Computed values

amorphous InGaZnO4 with a low mass density of 4.75 g cm⁻³, O atom (bonded to 1 In, 1 Ga and 1 Zn at 1.83 to 2.05 Å), defect-free, quenched sample 1 by r²SCAN (remark: such values missed their lab check; a learned potential made the glass) → C_Q(¹⁷O) 4.46 MHz, ηQ 0.31